crystal & symmetry & case & functional & remark & result \\
\hline
C1 Cr1 P1 & R3̄m, #166 & pressure: 3 GPa & vdW-DF-C09 & - & density of states within about 0.2 eV of the Fermi level 0.700 states/eV per atom \\
VMoC & P3m1 & +1% biaxial strain in the (11-20) plane, other dimensions held & optB88-vdW & - & density of states within about 0.2 eV of the Fermi level 0.517 states/eV per atom; mean Fermi velocity 4.360 10⁵ m/s \\
Co2 Ni4 Pd1 & R3̄m, #166 & (0001) biaxial strain, ε = +1.2% & GGA-PBE & - & density of states within about 0.2 eV of the Fermi level 1.412 states/eV per atom; spin polarisation near the Fermi level -75.49 %; largest spin moment on one atom 1.817 μB; energy relative to the unstrained cell 3.926 meV/atom; mean in-plane stress, positive in tension 4.434 GPa \\
Hf1 Nb1 Se6 Zr1 & - & freestanding sheet, under an in-plane biaxial strain of -0.75% & WC & doubtful & density of states within about 0.2 eV of the Fermi level 0.479 states/eV per atom \\
Nb2 Se3 & P2₁/m, #11 & - & GGA-PBEsol & - & density of states within about 0.2 eV of the Fermi level 0.509 states/eV per atom \\
O1 Se1 Ta1 & Cmmm, #65 & - & GGA-PBE & - & density of states within about 0.2 eV of the Fermi level 0.495 states/eV per atom; shear modulus (Hill average) 74.46 GPa; Young's modulus (Hill average) 192.1 GPa \\
As2 La1 Ru2 & I4/mmm, #139 & - & WC+SOC & - & density of states within about 0.2 eV of the Fermi level 0.544 states/eV per atom \\
Se2 V1 & - & freestanding sheet & r²SCAN & - & density of states within about 0.2 eV of the Fermi level 0.475 states/eV per atom; spin polarisation near the Fermi level 84.15 %; largest spin moment on one atom 1.340 μB \\
Cd3 Se1 Te2 & I4/mmm, #139 & - & GGA-PBEsol & - & density of states within about 0.2 eV of the Fermi level 0.347 states/eV per atom \\
Mo2 Si4 Ti1 Zr1 & Pmm2, #25 & +2% uniaxial strain parallel to [001] & r²SCAN & - & density of states within about 0.2 eV of the Fermi level 0.554 states/eV per atom; energy relative to the unstrained cell 2.226 meV/atom; uniaxial stress, positive in tension 2.297 GPa \\
Hf2ZrTiN4 & Cm & -1.5% biaxial strain in the (001) plane & LDA & - & density of states within about 0.2 eV of the Fermi level 0.340 states/eV per atom; energy relative to the unstrained cell 9.432 meV/atom; mean in-plane stress, positive in tension -9.352 GPa \\
Hf1 N2 V1 & R3̄m, #166 & - & r²SCAN & - & density of states within about 0.2 eV of the Fermi level 0.463 states/eV per atom; mean Fermi velocity 4.331 10⁵ m/s \\
Ca1 Hg1 I3 & R3c, #161 & - & r²SCAN & - & density of states within about 0.2 eV of the Fermi level 0.495 states/eV per atom \\
La3 Si2 & P4/mbm, #127 & (001) biaxial strain, ε = -2.4% & r²SCAN & - & density of states within about 0.2 eV of the Fermi level 0.986 states/eV per atom; energy relative to the unstrained cell 13.69 meV/atom; mean in-plane stress, positive in tension -3.247 GPa \\
Cd1 Ge1 N2 & R3m, #160 & pressure: 12 GPa & GGA-PBEsol & doubtful & density of states within about 0.2 eV of the Fermi level 0.091 states/eV per atom \\
CrMnP2 & Pnnm & - & GGA-PBEsol & - & density of states within about 0.2 eV of the Fermi level 0.621 states/eV per atom; spin polarisation near the Fermi level 3.16 %; largest spin moment on one atom 0.759 μB \\
Nb1 Sb2 & C2/m, #12 & ε_biax = +1.6% in the (010) plane, all other strains zero & GGA-PBEsol & doubtful & density of states within about 0.2 eV of the Fermi level 0.170 states/eV per atom \\
Mo2 P4 Ta1 W1 & Cm, #8 & - & GGA-PBE & - & density of states within about 0.2 eV of the Fermi level 0.510 states/eV per atom \\
Bi1 O3 Rb1 & Pm3̄m, #221 & uniaxial strain ∥ [110]: -2.4%, transverse dimensions constant & GGA-PBE & doubtful & density of states within about 0.2 eV of the Fermi level 0.513 states/eV per atom \\
O6 Se1 W1 & P4/mmm, #123 & - & GGA-PBE & - & density of states within about 0.2 eV of the Fermi level 0.517 states/eV per atom \\
S1 Se1 Zr1 & R3m, #160 & - & TPSS & doubtful & density of states within about 0.2 eV of the Fermi level 0.156 states/eV per atom \\
Ga4 P1 Sb3 & P4̄3m, #215 & - & optB88-vdW & - & density of states within about 0.2 eV of the Fermi level 0.020 states/eV per atom \\
Al1 Nb1 Ru6 & P4/mmm, #123 & - & GGA-PBEsol & - & density of states within about 0.2 eV of the Fermi level 1.282 states/eV per atom \\
ScNiO3 & P4mm & on the lattice of ScFeO3 & LDA & - & density of states within about 0.2 eV of the Fermi level 0.347 states/eV per atom; spin polarisation near the Fermi level -29.06 %; largest spin moment on one atom 0.645 μB \\